Calculated properties

formula & space group & case & functional & remark & result \\
\hline
gaseous Fe(C15H23Si2)2 (C15H23Si2 has SMILES C[Si](C)(C)c1cc([Si](C)(C)C)[c-]2ccccc12) & - & of the crystal in space group P21/c, Z = 4 (primitive cell) & r²SCAN on an unrelaxed geometry taken from a crystal & - & ΔE(S = 0 → S = 1) 83 kJ mol⁻¹; ΔE(S = 0 → S = 2) 136 kJ mol⁻¹ \\
α-cristobalite SiO2(101) with 4.9 single silanols per nm² & - & etch step (*O)3Si(OH) + HF(g) + NH3(g) → (*O)2SiF(OH) + *OH + NH3(g) (HF breaking the Si-O back bond, with NH3 as the proton's relay), 1.63 nm² cell & RPBE//r²SCAN+rVV10 & not checked against measurements & ΔE (separated reactants → separated products) 0.65 eV; reaction energy from the separated reactants to the separated products, at the best site found -0.14 eV \\
bare zinc-blende ZnS(110) & - & C atom (bonded to O and 2 C; one of 2 alike) of intact adsorbed acetylacetone (enol), adsorbate coverage of 0.82 per nm² & HSE06 ΔSCF on r²SCAN+rVV10 geometries & its lab check passed, but had no case like this; less sure, as electrons probably drifted into a level that the hole pulls down & C 1s binding energy (referenced to the vacuum level of the adsorbate-free surface, calibrated to one measured line) 293.21 eV \\
wurtzite beryllia & P6$_3$mc, No. 186 & Hf interstitial (Hf$_{i}$), in the lowest-energy configuration along its migration path & DFT-HSE06 & a rival form or path lies close; not checked against measurements & relaxation volume ΔV$_{rel}$ of the +4 charge state, Fermi energy at the valence band edge 26.7 Å³; relaxation volume (charge state +4, electron reservoir at the CBM) 58.7 Å³ \\
AlN(10-10), with one NH2 on each top Al and one H on each top N & - & band of the Hf-N stretch of NH bonded to Al and Hf (one mode per cell) at the reacting site after the step N-H* + N-Hf(NH2)3* → (N)2Hf(NH2)2* + NH3 (earlier: HfCl4 binds at N-H and loses Cl as HCl, then NH3 replaces the grafted group's Cl with NH2, releasing HCl (three times)), 0.9 nm² cell & rev-vdW-DF2 & the product may have lower forms & average length of the bonds undergoing the stretching vibration 2.057 angstrom \\
a shorted capacitor of monoclinic (P21/c) ZrO2 (001) between Rh(110) electrodes & - & 8 cation planes thick, clamped to the polar phase's lattice, twofold axis a along the polar phase's long axis, fcc Rh strained to fit the film, abrupt single-domain model & TASK on r²SCAN+rVV10 geometries & not checked against measurements & OOP electric field magnitude in the film 0.0 MV/cm \\
amorphous gallium zinc oxide with an atomic Ga:Zn ratio of 1:5 & - & O atom (bonded to 1 Ga and 3 Zn; 2.55 Å from the defect) (the higher in coupling of 2 such) at an O vacancy with one H 2.4 Å away (charge -1; as H on metal; the missing O was bonded to 4 Zn; the metals nearest to the vacant site are Zn at 1.6 Å, Zn at 1.6 Å, Zn at 1.8 Å, Zn at 2.3 Å and Zn at 3.2 Å) & LAK on r²SCAN geometries & such values missed their lab check; a learned potential made the glass; the structure isn't a minimum in HSE06; it may ionize in a larger cell; metals trap two of the electrons, and in HSE06 such forms are almost never as stable as charge +1 & oxygen-17 quadrupolar coupling C_Q 3.06 MHz \\
monoclinic HfO$_2$($\bar{1}$11) after fluorination to a coverage of 18.3 F/nm² & - & one impact of a neutral 50 eV Xe atom, 0° incidence, line of flight 1.14 Å from F located 1.0 Å above the top and 1.30 Å from Hf located 0.5 Å under the top, surface temperature 0 K & r²SCAN+rVV10 on r²SCAN geometries & not checked against measurements; one trajectory, not a mean & permanent energy change of the relaxed substrate and any sputtered or scattered species at rest, referenced to the unbombarded substrate and free projectile 3.91 eV \\
clean C54 TiSi$_2$(001) surface & - & surface Ti atom (bonded to 8 Si, and to N of the adsorbate; 0.2 Å above the adsorbate-free surface's top heavy atom; one of 2 alike) beside intact adsorbed Hf(NEtMe)4, adsorbate coverage of 0.64 per nm² & r²SCAN+rVV10 & the thin slab distorts; the surface is metastable, as it has a lower form & length of the shortest titanium–silicon bond 2.64 angstrom; d$_{max}$(Ti–Si) 3.02 angstrom; titanium–nitrogen bond distance to the adsorbate 2.13 angstrom \\
cleavage of the Si–Ge bond by aqueous F⁻ in the SiH$_2$(OH)-GeH$_3$ cluster model of SiGe & - & explicit solvation by 3 further H2O, 1 mol dm⁻³ etchant, by an associative mechanism & ωB97M-V/SMD//B3LYP-D4 & this method missed its lab check; the change with temperature is unreliable; rough, as its top isn't a saddle; ωB97M-V's barriers for Ge and SiGe are far above those from measured etch rates & Δ‡G at 80 °C (greatest increase from the reactants or any preceding local minimum) 42.2 kJ mol⁻¹; log₁₀(k$_{TST}$/s⁻¹) per bond (80 °C, [etchant] = 1 M) 6.6 \\
B (interstitial) at the CoSi$_2$(111)∥Ti(0001) coincidence interface (CoSi$_2$ termination: Si) & - & solute coverage 1 atom per 0.86 nm², 7:12 coincidence cell, 10.9° rotation, Ti strained -2.2% and -2.2% & DFT-r2SCAN & this method missed its lab check; an idealized interface, with no sites tried inside the Ti; the partner has distorted; it's nearly two separate defects in one place; the fracture surfaces are metastable; the host has moments that may be an artifact; the interface was relaxed in a higher electronic state; on the faces it's nearly two separate defects; the conductor would break within itself first & change in Griffith work of interfacial separation per solute atom (Rice-Wang, negative if embrittling), solute on the CoSi$_2$ fracture surface 1.14 eV; change in Griffith work of interfacial separation due to the solute, per unit area, solute on the CoSi$_2$ free surface after cleavage 0.21 J/m2 \\
clean (0001) surface of β-Si$_3$N$_4$ & - & F atom (bonded to C, and to Si of the surface) of intact adsorbed hexafluorobutadiene, adsorbate coverage of 0.67 per nm² & PBEsol ΔSCF on r²SCAN+rVV10 geometries & its lab check passed, but had no case like this; the surface is metastable, as it has a lower form; at best metastable, as a reacted form is lower; less sure, as electrons probably drifted into a level that the hole pulls down & F 1s binding energy (referenced to the vacuum level of the adsorbate-free surface, calibrated to one measured line) 695.26 eV \\
reaction of Si(OH)(CH$_3$)(OSiH$_3$)$_2$ with H$_3$PO$_4$ in aqueous solution to form CH$_4$ and Si(OH)(OSiH$_3$)$_2$(OP(O)(OH)$_2$) & - & solutes in molecular (undissociated) form, 1 M in pure water, implicit solvation only & LC-ωPBE-D3(BJ)/SMD//B3LYP-D4 & checked against only a few measurements & reaction free energy at 25 °C -91.6 kJ mol⁻¹ \\
Si(100)-(2×1) bearing one H on each dimer atom, 3.4 per nm² of these then exchanged for F & - & one impact of a neutral 25 eV Ar atom, incident at 0° to the surface normal, trajectory 1.44 Å from F (height 1.5 Å above the top) and 1.75 Å from a top-level Si, 0 K slab, depth zero at the host's highest atom and increasing inward & r²SCAN molecular dynamics & one trajectory, not a mean & nearest-neighbor distance d$_{NN}$ of the projectile at 39 fs 2.06 angstrom; nearest-neighbor distance d$_{NN}$ of the projectile at 46.4 fs 1.83 angstrom; nearest-neighbor distance d$_{NN}$ of the projectile at 79.4 fs 2.14 angstrom; nearest-neighbor distance d$_{NN}$ of the projectile at 143.9 fs 2.61 angstrom; nearest-neighbor distance d$_{NN}$ of the projectile at 190.4 fs 2.74 angstrom; nearest-neighbor distance d$_{NN}$ of the projectile at 244.4 fs 3.43 angstrom \\
4H-SiC(0001), with one H on each top Si atom & - & etch step (*C)3Si• + CH3F(g) → (*C)3SiF + CH3(g) (the dangling bond taking F from CH3F), 0.98 nm² cell & HSE06-D3(BJ)//r²SCAN+rVV10 with a ωB97M-V cluster correction & not checked against measurements; on the hexagonally stacked one of this polytype's two terraces & ΔE$_{ads}$ prior to reaction (< 0 when bound) -0.11 eV; ΔE$_{rxn}$ with reactants and products at infinite separation -1.89 eV; reaction energy from separated reactants to adsorbed products -2.02 eV; desorption energy E$_{des}$ of the volatile product 0.13 eV \\
cleavage of the Sn–O bond by HF in water for the Sn(OH)$_2$F-OSn(OH)$_3$ cluster model of SnO$_2$ & - & 3 additional explicit water molecules, 1 M etchant, pathway in which the metal first binds the incoming group & ωB97M-V/SMD//B3LYP-D4 & this method missed its lab check; includes the metal's uptake of water; the metal may hold too few waters; forms with a further bridge, which can be much lower, were left out & E$_{elec}$(TS2, Sn–O breaking and H transfer) − E$_{elec}$(separated reactants) -158.8 kJ mol⁻¹ \\